Simulation summary

crystal  space group  case  method  remark  defect formation energy [eV]
LuCu2O4  I41/a  neutral F interstitial (F_i), pure-element reservoirs, 28-atom supercell  DFT-r2SCAN  doubtful  0.28
Hf3Zr2S6Se4  P3m1  neutral S vacancy (V_S) (site 2 of 6), pure-element reservoirs, 45-atom supercell  rVV10  -  3.67
HfTaSe2Te2  P-1  neutral Se on the Te site (Se_Te) (next to 1 Hf and 2 Ta), pure-element reservoirs, 24-atom supercell  r2SCAN+D3(BJ)  -  -0.78
TiNi6Ge  P4/mmm  neutral Ge vacancy (V_Ge), pure-element reservoirs, 32-atom supercell  MACE-MPA-0 (machine-learned potential)  -  2.42
Mg2Pt9Ga  P4/mmm  neutral Pt vacancy (V_Pt) (site 3 of 4), pure-element reservoirs, 24-atom supercell  DFT-PBEsol  -  2.11
W5Mo3  R32  neutral Mo vacancy (V_Mo), 32-atom cell, W-rich growth conditions  DFT-r2SCAN  -  4.07
LaYCo2  Amm2  neutral Y-on-La antisite, 28-atom cell, from the pure elements  DFT-HSE06  doubtful: it includes the strain energy of another functional's geometry  -0.42
KLa2TaO6  C2/m  neutral K vacancy, 40-atom cell, from the pure elements  DFT-HSE06  doubtful: it includes the strain energy of another functional's geometry  4.49
Ge3Sb2SeTe5  Cm  neutral Cu interstitial (Cu_i), pure-element reservoirs, 33-atom supercell  MACE-MPA-0 (machine-learned potential)  doubtful: it includes the strain energy of another functional's geometry  0.99
MgPd14In  P4/mmm  neutral Pd vacancy (V_Pd) (site 3 of 5), pure-element reservoirs, 32-atom supercell  DFT-PBEsol  doubtful  1.64
Ba3Pd4Au4  I-42m  neutral Ba vacancy, 33-atom cell, from the pure elements  DFT-HSE06  doubtful: it includes the strain energy of another functional's geometry  3.24
La3Au8In3  C2/m  neutral Au vacancy (V_Au) (6-fold site), pure-element reservoirs, 28-atom supercell  r2SCAN+SOC  doubtful: it includes the strain energy of another functional's geometry  1.12
BaCaAu2Sb2  P-3m1  neutral Ba vacancy (V_Ba), pure-element reservoirs, 24-atom supercell  DFT-HSE06  doubtful: it includes the strain energy of another functional's geometry  3.78
CoCuSnBi  P3m1  neutral native Bi interstitial (Bi_i), pure-element reservoirs, 36-atom supercell  DFT-r2SCAN  doubtful: the cell, or its vacuum, may be too small for this result  2.47
ZnTa2N4  Fd-3m  neutral Ta vacancy (V_Ta), pure-element reservoirs, 28-atom supercell  DFT-r2SCAN  -  11.68
Ga5AlP2As4  Pmm2  neutral As on the Ga site (As_Ga) (site 4 of 5), pure-element reservoirs, 24-atom supercell  PET-OMAD-S+D3(BJ) (machine-learned potential)  -  2.12
HgZn2SSe2  P3m1  neutral Hg on the Zn site (Hg_Zn) (next to 3 S and 1 Se), pure-element reservoirs, 24-atom supercell  DFT (LDA)  -  1.00
Ta2PtAl3  R-3m  neutral Pt on the Ta site (Pt_Ta), pure-element reservoirs, 24-atom supercell  DFT-HSE06  doubtful: it includes the strain energy of another functional's geometry  0.47
MgRh2Si  Cmcm  neutral Si vacancy (V_Si), pure-element reservoirs, 24-atom supercell  PET-OMAD-S (machine-learned potential)  -  3.68
SnZrNb2S8  P2/m  neutral Sn on the Nb site (Sn_Nb) (site 2 of 2), pure-element reservoirs, 24-atom supercell  DFT-r2SCAN  doubtful: it includes the strain energy of another functional's geometry  2.18
Y2IrNi  P4/mmm  neutral Ir-on-Y antisite, 32-atom cell, from the pure elements  DFT-PBEsol  -  2.46
In2Ga3Al3P8  Pm  neutral Ga on the In site (Ga_In) (site 1 of 2), pure-element reservoirs, 32-atom supercell  PET-OMAD-S (machine-learned potential)  -  -0.42
BaZnIn  C2/m  neutral native In interstitial (In_i), pure-element reservoirs, 24-atom supercell  r2SCAN+SOC  doubtful: it includes the strain energy of another functional's geometry  -0.12
Sr2PdAg  P21/m  neutral Pd vacancy (V_Pd), pure-element reservoirs, 32-atom supercell  SevenNet-0 (machine-learned potential)  -  1.09